{"formula": "an O vacancy with added 2 F near the interface of SiO2 on relaxed Si0.25Ge0.75(001)", "case": "0.0 Å into the amorphous SiO2 from interface 1", "xc": "HSE06 hybrid DFT", "remark": "one site in one model; not checked against measurements", "total energy gain from adding 2 free F atoms, charge state 0 throughout [eV]": 9.66, "binding energy relative to 2 atomic F (positive if bound), EF = 0 at the Si0.25Ge0.75 VBM [eV]": 9.66, "energy to remove 2 F atoms to the free-atom limit, Fermi level at the Si0.25Ge0.75 midgap [eV]": 9.66, "E_bind (positive = bound) referenced to 2 F atoms in vacuum, EF = EC of Si0.25Ge0.75 [eV]": 9.66}
{"formula": "(V_O + 2F) defect near the interface of orthorhombic Hf0.5Zr0.5O2(100) on an amorphous Al2O3 layer", "case": "0.0 Å into the a-Al2O3 from interface 1", "xc": "HISS", "remark": "one site in one model; not checked against measurements", "total energy gain from adding 2 free F atoms, charge state 0 throughout [eV]": 11.99, "total energy gain from adding 2 free F atoms, charge state -1 throughout [eV]": 11.74, "total energy gain from adding 2 free F atoms, charge state -2 throughout [eV]": 12.18, "binding energy (positive if bound) relative to 2 free F atoms (Fermi level at the CBM of orthorhombic Hf0.5Zr0.5O2) [eV]": 12.05}
{"formula": "V_O with 2 F added near the interface of Al2O3 on As-terminated GaAs(001)", "case": "interface 1 (upper GaAs(001), As-terminated, against Al2O3) + 1.8 Å into a-Al2O3", "xc": "HSE06 hybrid DFT", "remark": "one site in one model; not checked against measurements", "total energy gain from adding 2 free F atoms, charge state 0 throughout [eV]": 11.26, "binding energy relative to 2 atomic F (positive if bound), EF = 0 at the GaAs VBM [eV]": 11.26, "energy to remove 2 F atoms to the free-atom limit, Fermi level at the GaAs midgap [eV]": 11.26, "E_bind (positive = bound) referenced to 2 F atoms in vacuum, EF = EC of GaAs [eV]": 11.26}
{"formula": "an O vacancy with added 2 F near the interface of monoclinic HfO2(001) on amorphous SiO2", "case": "6.2 Å into the amorphous SiO2 from interface 1", "xc": "HISS", "remark": "one site in one model; includes a wider rearrangement of the stack; not checked against measurements", "binding energy (positive if bound) relative to 2 free F atoms (Fermi level at the VBM of monoclinic HfO2) [eV]": 1.82, "binding energy (positive if bound) relative to 2 free F atoms (Fermi level at mid-gap of monoclinic HfO2) [eV]": 8.33}
{"formula": "V_N–2F complex near the interface of Si3N4 on the polar GaN faces", "case": "amorphous Si3N4 on GaN(000-1) (N face), interface no. 2, 1.4 Å from the interface into the Si3N4", "xc": "HSE06 hybrid DFT", "remark": "one site in one model; not checked against measurements", "total energy gain from adding 2 free F atoms, charge state +1 throughout [eV]": 9.12, "total energy gain from adding 2 free F atoms, charge state 0 throughout [eV]": 9.30, "total energy gain from adding 2 free F atoms, charge state -1 throughout [eV]": 10.09, "binding energy relative to 2 atomic F (positive if bound), EF = 0 at the GaN VBM [eV]": 9.72, "energy to remove 2 F atoms to the free-atom limit, Fermi level at the GaN midgap [eV]": 9.12, "E_bind (positive = bound) referenced to 2 F atoms in vacuum, EF = EC of GaN [eV]": 10.09}
{"formula": "near-interface N vacancy complexed with 2 F atoms at SiO2/GaN(1-100)", "case": "0.5 angstroms inside the GaN from interface 1", "xc": "HISS", "remark": "one site in one model; includes a wider rearrangement of the stack; not checked against measurements", "total energy gain from adding 2 free F atoms, charge state +1 throughout [eV]": 10.01}
{"formula": "an O vacancy with added 2 F near the interface of amorphous HfO2 on amorphous InGaZnO4", "case": "2.0 Å into the amorphous InGaZnO4 from interface 2", "xc": "r2SCAN meta-GGA", "remark": "one site in one model; a nearby site is lower; a lower state of another sort isn't counted; a lower structure may be missing; not checked against measurements", "E_bind(2 F) referenced to free atoms, positive for binding, at EF = EC of a-InGaZnO4 [eV]": 8.26}